Calculated properties

- MgOsO4 in P2/c: r2SCAN+rVV10 volume 10.7 Å3/atom
- Fe1 Ga2 Si1 in P63/mmc: HSE06 volume 13.3 Å3/atom
- Ag1 Cs3 K2 Sb2 in R-3m, (0001) plane strained biaxially by -3%: PBEsol volume 38.0 Å3/atom
- Ni1 Rh1 Zn2 in I4/mmm: PBEsol volume 12.4 Å3/atom